DFT results

Sc₃In₂GaN₆ (space group P3m1) was studied in PET-OMat-S (machine-learned potential), where its lowest optical-branch frequency at the BZ center (negative for an imaginary mode) equals 56.22 cm⁻¹.
tetragonal perovskite KNbO₃ was studied in DFT-r2SCAN, where its lowest optical-branch frequency at the BZ center (negative for an imaginary mode) equals -122.2 cm⁻¹, its average electronic part of the relative permittivity equals 5.071, its direction-averaged n(0) equals 2.252 and its birefringence Δn (ne − no) equals -0.220. As measured, KNbO3 (Amm2) has an electronic permittivity of 4.69 and a refractive index of 2.33 (at 633 nm). As measured, KNbO3 (orthorhombic, Amm2) has a size of the birefringence of 0.1789 (single crystal, at 532 nm).
MnFe₂ZnN (space group P4/mmm) (biaxially strained by +1% in the (110) plane) was studied in DFT-r2SCAN, where its lowest optical-branch frequency at the BZ center (negative for an imaginary mode) equals 139.5 cm⁻¹.
Within DFT-PBEsol, K₂AgLiTeSe (space group I2₁2₁2₁) is found to have a lowest optical-branch frequency at the BZ center (negative for an imaginary mode) of 48.92 cm⁻¹.
YNbO₄ (space group P2/c) was studied in HISS, where its lowest optical-branch frequency at the BZ center (negative for an imaginary mode) equals 143.8 cm⁻¹.
Within SevenNet-l3i5 (machine-learned potential), Rh₄Ga₃Ge (space group P4/mmm) is found to have a lowest optical-branch frequency at the BZ center (negative for an imaginary mode) of 30.42 cm⁻¹.
Within DFT-PBEsol, BaLu₂Ag₃ (space group P4/mmm) is found to have a lowest optical-branch frequency at the BZ center (negative for an imaginary mode) of 43.90 cm⁻¹, a phonon-limited in-plane resistivity ρab at 300 K of 17.50 μΩ·cm, a 300 K lattice-scattering resistivity along c of 49.93 μΩ·cm, a λep of 0.354 and an electron MFP at 300 K of 6.666 nm.
Within PET-OMat-S (machine-learned potential), Sc3IrGa5 (space group P-62m) is found to have a lowest optical-branch frequency at the BZ center (negative for an imaginary mode) of 104.2 cm⁻¹.
Co5Al4Ge (space group P4/mmm) (-0.5% uniaxial strain along [001]) was studied in DFT-r2SCAN, where its lowest optical-branch frequency at the BZ center (negative for an imaginary mode) equals 94.03 cm⁻¹.
Within SevenNet-l3i5 (machine-learned potential), Cu₅ZnSe (space group P4/mmm) is found to have a lowest optical-branch frequency at the BZ center (negative for an imaginary mode) of 77.24 cm⁻¹.
SrLaGa₄ (space group I4̄m2) was studied in DFT-PBEsol, where its lowest optical-branch frequency at the BZ center (negative for an imaginary mode) equals 59.54 cm⁻¹.
Within r2SCAN+D3(BJ), HfPtS₄ (space group P3̄m1) (biaxially strained by -1% in the (0001) plane) is found to have a lowest optical-branch frequency at the BZ center (negative for an imaginary mode) of 26.96 cm⁻¹.